Within harmonic transition-state theory on RPBE//rev-vdW-DF2, the reaction Ti(N(CH3)2)2Cl2* → Ti(N(CH3)2)2Cl* + Cl* on Al-terminated γ-TiAl(110) precovered with 3.7 CH3CH(CH2)CH3 per nm² (lateral cell area: 1.37 nm²) (remark: the surface itself rearranges; may include the slab's own magnetism; the layer rearranges into a higher form than its reference, and a lower one may exist; may include a further rebuilding of the surface; getting through the layer probably has a higher barrier; may be too fast, as any rise to the separated fragments isn't counted; the reactant is unbound in this method, so this means little) is found to have a log10 of the forward rate constant in s⁻¹ (200 °C) of -39.0, a log10 of the forward rate constant in s⁻¹ (300 °C) of -30.8 and a log10 of the forward rate constant in s⁻¹ (400 °C) of -25.0. The removal of one surface atom as H2O(g) on rearranged form of α-cristobalite SiO2(101) with NH2, after adsorbing 0.6 HF per nm² (1.63 nm² cell) was studied in RPBE//r2SCAN+rVV10 (remark: not checked against measurements; an upper bound; the surface is metastable, as it has a lower form), where its removal energy (at the easiest site found, with any ligands taken from the surface) equals 3.60 eV. Within RPBE//r2SCAN+rVV10, the reaction O-H* + SiH4 → O-SiH3* + H2 (first ligand exchange) on (-111) surface of monoclinic HfO2, hydroxylated with 2.3 terminal and 2.3 bridging OH per nm² (lateral cell size 1.31 nm²) (remark: not checked against measurements) is found to have an adsorption energy before reaction (negative if bound) of 0.66 eV, a reaction energy (from the separated reactants to the separated products) of -0.49 eV, a reaction energy (from the separated reactants to the separated products, at the best site found) of -0.23 eV, a reaction energy (from the separated reactants to the adsorbed products, before desorption) of -0.32 eV and a desorption energy of the gaseous product of -0.17 eV. Within DD-PBE0 on HSE06 geometries, Zr(Y)–Ge(Y) in C-type Y2O3 (charge +1, spin 1/2, on the Y site with 6 O at a mean 2.28 Å and the Y site with 6 O at a mean 2.28 Å, about C1 symmetry, nucleus: O with 3 Y at 2.23 to 2.26 Å and 1 Ge at 2.46 Å, 2.46 Å from the atom with the most spin) (remark: this charge is never the stable one) is found to have an isotropic ¹⁷O hyperfine coupling a of -51.6 MHz, an axial ¹⁷O hyperfine coupling b (A∥ = a + 2b) of -14.3 MHz, a quadrupole coupling eQVzz/h of ¹⁷O of -1.46 MHz and a net spin on the atom (in its Voronoi cell) of 0.096 electrons. Within r2SCAN+rVV10, HfS2 (P-3m1) with As replacing 5.56% of the S atoms, i.e. 1.7×10²¹ As atoms per cm³ (layered bulk, q = 0 dopants in a periodic supercell, cell fixed at the host r2SCAN+rVV10 lattice, dopant site 3m) (remark: not checked against measurements) is found to have a mean nearest-neighbor distance of As of 2.663 Å, a displacement of As from the lattice site of 0.20 Å and a mean nearest-neighbor distance of the replaced atom in the undoped host of 2.539 Å. Rh(CH2CHCH2)(CO)2* → Rh(CH2CHCH)(CO)2* + H* on Rh-precovered Al/Rh-terminated RhAl(110) (15.8 Rh/nm²) (lateral cell area: 1.01 nm²) was studied in harmonic transition-state theory on rev-vdW-DF2 (remark: this method missed its lab check on clean surfaces' barriers; may be too fast, as any rise to the separated fragments isn't counted), where its log10 of the reaction probability per collision from the gas (300 °C) equals 0.0. The etch step F2(g) → F (on 1 S) + F (on 1 Zn) (F2 breaking its F-F bond) on bare zinc-blende ZnS(110) (A = 1.22 nm² per surface cell) was studied in r2SCAN+rVV10, where its zero-point correction to the reaction energy (from the separated reactants to the product) equals 0.03 eV. A Ge(La) center in hexagonal La2O3 (spin-polarized, total moment 0 μB at charge state +1 and 1 μB at charge state 0) was studied in DD-r2SCAN + one-dimensional multiphonon theory with HSE06 coupling (remark: one charge is never the lowest (negative U); from an extrapolated curve; other routes probably dominate; such values missed their lab check badly, and real capture can be far faster), where its direct multiphonon capture cross-section at 300 K (electron capture at charge +1) equals 1.1e-15 cm². Within r2SCAN molecular dynamics, one impact of a neutral 50 eV Xe atom on clean Si(100)-p(2×2) with buckled dimers (impact along the surface normal, target point offset 0.1 Å from the highest Si, lateral distances 0.10 Å to top Si and 1.82 Å to subsurface Si (1.4 Å deep), substrate temperature 0 K) (remark: not checked against measurements; the slab is thin for this impact; not converged with the k-mesh; one trajectory, not a mean) is found to have a relaxed depth of the Xe that stays (below the host's highest atom, negative above it) of 4.4 Å, a distance from the Xe that stays to the nearest Si atom (after relaxing) of 3.01 Å, a number of the slab's bonds left broken (between the atoms that remain, after relaxing) of 15 and a number of new bonds in the slab (between the atoms that remain, after relaxing) of 26. An O atom (bonded to 1 In and 2 Ga; 2.92 Å from the defect) at an O vacancy holding one H (charge -1; as H on metal; the missing O was bonded to 1 In and 2 Ga; nearest metals In at 1.9 Å, Ga at 2.0 Å, Ga at 2.8 Å, Ga at 3.5 Å and Ga at 3.6 Å) in non-crystalline In-Ga oxide of metal composition In:Ga = 1:5 was studied in DFT-r2SCAN (remark: not checked against measurements; a learned potential made the glass; it may ionize in a larger cell; metals trap two of the electrons, and in HSE06 such forms are almost never as stable as charge +1; without the cell's charged background, about 0.2 eV higher per unit of positive charge; with the core hole its sign may differ), where its initial-state O 1s binding-energy shift (relative to its element's mean in the defect-free film) equals -0.21 eV and its initial-state O 1s binding-energy shift (relative to the same atom without the defect) equals -0.04 eV. the F-43m phase of AlSb with Mg-for-Al substitution at 6.25% of the Al positions (doping level 1.1×10²¹ cm⁻³) (periodically repeated neutral impurity, at the pure host's r2SCAN+rVV10 lattice constants, SOC not included) was studied in DFT-r2SCAN (remark: not checked against measurements), where its calculated band gap of the undoped host equals 1.469 eV. Within TASK on r2SCAN+rVV10 geometries, a zero-bias junction of w-AlN(0001) with Ti-terminated TiN(111) on both sides (8 cation planes thick, rock-salt TiN strained to fit the film, abrupt single-domain model, with 1/3 N added for each outermost cation at its top interface, polarized away from the top interface) (remark: the same calculation in HSE06 missed its lab check) is found to have an electron barrier (interface that the polarization points away from) of 3.71 eV, an electron barrier (interface that the polarization points toward) of 3.28 eV, a hole barrier (interface that the polarization points away from) of 2.28 eV and a hole barrier (interface that the polarization points toward) of 2.72 eV. an extra Mg atom in amorphous Ru70Ta30 (relaxed from the largest voids, mean over sites) was studied in RPBE on r2SCAN geometries (remark: not checked against measurements; a learned potential made the glass), where its solution energy (against bulk Mg) equals 0.63 eV. Within rev-vdW-DF2, an ordered monolayer of the amine C4H11N (R-NH2 → RNH2*, R = butyl) on clean Ni(111) single-crystal surface (5.5 × 10¹⁴ molecules/cm², 2 per cell) (remark: not checked against measurements) is found to have a reaction energy per molecule (from the uncoated surface and the gas, negative if favourable) of -1.01 eV, a reaction energy per area (from the uncoated surface and the gas, negative if favourable) of -5.5 eV/nm² and a work function of the uncoated surface of 5.37 eV. A Na(Al) center in alpha-Al2O3 (space group R-3c) (spin-polarized, total moment 3 μB at charge state +1 and 2 μB at charge state 0) was studied in HSE06 + one-dimensional multiphonon theory (remark: the spin is unsure; the carrier changes its orbital on the way; from an extrapolated curve; such values missed their lab check badly, and real capture can be far faster), where its direct multiphonon capture cross-section at 300 K (hole capture at charge 0) equals 7.7e-16 cm², its direct multiphonon capture cross-section at 150 K (hole capture at charge 0) equals 1e-15 cm², its direct multiphonon capture cross-section at 450 K (hole capture at charge 0) equals 6.8e-16 cm², its direct multiphonon capture coefficient at 300 K (hole capture at charge 0) equals 6.2e-09 cm³/s and its activation energy of the capture cross-section near 300 K (hole capture at charge 0) equals -0.01 eV. Within DFT-r2SCAN, Si(In)–N(O) in c-In2O3 (minimum-energy configuration at every charge state) (remark: not checked against measurements) is found to have a lowest principal value of the elastic dipole (positive if it expands the crystal) (charge +4, Fermi level at the valence band top) of 5.0 eV, a middle principal value of the elastic dipole (positive if it expands the crystal) (charge +4, Fermi level at the valence band top) of 9.8 eV and a highest principal value of the elastic dipole (positive if it expands the crystal) (charge +4, Fermi level at the valence band top) of 18.4 eV.